Simulation summary

According to PBE, CsCl-type NiGa has a G-modulus of 42 GPa and a Young's modulus (Y) of 114 GPa.